Calculated properties

BEEF-vdW predicts that La$_{2}$NiO$_{4}$ (I4/mmm) (+3.6% [100]/[001] shear strain) (remark: not the ground state; doubtful) has a shear stress of 2.108 GPa.